First-principles data

* clean monoclinic HfO2(-111) surface, one impact of a neutral 25 eV Br atom, incident along the normal, on a line that passes 0.80 Å from O 1.2 Å below the top and 1.59 Å from Hf 1.2 Å below the top, slab at 0 K, depths below the host's highest atom, negative above it: r²SCAN molecular dynamics (remark: one trajectory, not a mean) projectile nearest-neighbour distance after 1.2 fs 3.87 Å, projectile nearest-neighbour distance after 9.2 fs 3.38 Å, projectile nearest-neighbour distance after 17.3 fs 2.93 Å, projectile nearest-neighbour distance after 25.3 fs 2.54 Å, projectile nearest-neighbour distance after 33.5 fs 2.04 Å, projectile nearest-neighbour distance after 43.7 fs 1.77 Å
* Si(100)-2×1 fully covered by Cl-Si-Si-Cl dimers, one impact of a neutral 25 eV Xe atom, incident along the normal, on a line that passes 1.91 Å from Si 1.2 Å below the top and 0.14 Å from Si 2.5 Å below the top, slab at 0 K, depths below the host's highest atom, negative above it: r²SCAN molecular dynamics (remark: one trajectory, not a mean) projectile nearest-neighbour distance after 576.7 fs 2.87 Å